First-principles data

Formula; Space group; Case; Functional; Remark; Substitution energy [eV]
Sr₂GeO₄; P2₁/c, #14; P incorporated on the O sublattice (site 1 of 4), sublattice concentration 1/16; DFT (PBEsol); -; 5.69
AlIn₄P₄Sb; I4̄m2, #119; As incorporated on the P sublattice (next to 4 In), sublattice concentration 1/12; WC; doubtful: it includes the strain energy of another functional's geometry; -0.03
ScRbTe₂; R3̄m, #166; Bi incorporated on the Te sublattice, sublattice concentration 1/14; MACE-MPA-0 (machine-learned potential); -; 1.99
In₆P₂As₃Sb; P1, #1; Si incorporated on the P sublattice (site 1 of 2), sublattice concentration 1/4; r2SCAN+rVV10; -; 1.50
BiAuCa; Cmc2₁, #36; Mg incorporated on the Au sublattice, sublattice concentration 1/8; PET-OMat-S (machine-learned potential); -; 0.56
Al₅Mo; R3̄c, #167; Cu incorporated on the Mo sublattice, sublattice concentration 1/8; optB88-vdW; doubtful: it includes the strain energy of another functional's geometry; 2.25
Ni₁₂Ti; I4/mmm, #139; Co incorporated on the Ni sublattice (12-fold site), sublattice concentration 1/24; SevenNet-0 (machine-learned potential); -; 0.16
Ni₂Zr₂GeSb; Fdd2, #43; Hf incorporated on the Zr sublattice, sublattice concentration 1/8; HSE06 hybrid DFT; -; 0.26
TaVRh6; P4/mmm; Ti substituting for Ta, 1 in 4; r2SCAN+D3(BJ)-ATM; -; -0.29
Al₆C₃N₂; R3̄m, #166; Se incorporated on the C sublattice (6-fold site), sublattice concentration 1/12; mBEEF; doubtful: it includes the strain energy of another functional's geometry; 2.90
cubic inverse perovskite Ca₃GeO; -; Sb incorporated on the Ge sublattice, sublattice concentration 1/8; DFT (PBEsol); doubtful; -0.75
Ta3In; Pm-3n; Cd substituting for In, 1 in 8; SG4; -; 0.70